DFT results

When the (10-14) surface of NaDySe2 (R-3m) (ending in NaDySe2 over NaDySe2, from the bulk band edges) is calculated with r²SCAN+rVV10 (remark: 4f levels left out), the electron affinity (EA) is 3.1 eV.